Calculated properties

1. wurtzite gallium nitride (No. 186), lithium–magnesium complex (LiGa–MgGa), charge -1, spin 1, about Cs symmetry, nucleus: Ga with 4 N at 1.92 to 1.96 Å, 5.13 Å from the atom with the most spin: r2SCAN on HSE06 geometries (remark: the isotropic part lacks core polarization; in a test radical the isotropic part was over 25% off the all-electron value) ⁶⁹Ga isotropic hyperfine coupling -47.9 MHz, anisotropic part (A∥ − a_iso)/2 of the ⁶⁹Ga hyperfine interaction 1.13 MHz
2. zinc blende gallium arsenide, oxygen–tin complex (OAs–SnGa), charge +1, spin 1/2, about C3v symmetry, nucleus: Ga with 4 As at 2.44 to 2.47 Å, 4.15 Å from the atom with the most spin, mean of 3 alike: r2SCAN on HSE06 geometries (remark: this charge is never the stable one; the isotropic part lacks core polarization; in a test radical the isotropic part was over 25% off the all-electron value) ⁶⁹Ga isotropic hyperfine coupling 23.3 MHz, anisotropic part (A∥ − a_iso)/2 of the ⁶⁹Ga hyperfine interaction 6.82 MHz